Within DFT (PBE), the (001) surface plane of orthorhombic RbAu$_{2}$Ge$_{2}$ (Cmcm) (alt. termination) is found to have a surface energy σ of 0.35 J/m².
Within r²SCAN Berry phase and orbital centroids, the C_B(-1,0) C_B(0,0) C_N(-1,-1) C_N(1,1) defect in hBN under (+2, 0)% strain is found to have a Stark dipole moment of 17.4 D.